Calculated properties

Within rev-vdW-DF2 with HSE06 band edges, interstitial K in alpha-Al2O3 (R-3c) (with the pure elements as reservoirs) (remark: a lower state may be missing; not checked against measurements) is found to have a defect formation enthalpy with the Fermi energy at midgap of 9.34 eV and a most stable charge state with the Fermi level at midgap of 1 e.

Within r2SCAN with HSE06 band edges, the Fe interstitial (Feᵢ) in beta-Ga₂O₃ (C2/m, monoclinic) (Δμi = 0 for all elements, relative to the elemental phases) (remark: a lower state may be missing; an unsure finite-size correction; not checked against measurements) is found to have a defect formation enthalpy with the Fermi energy at midgap of 1.11 eV and a most stable charge state with the Fermi level at midgap of 3 e.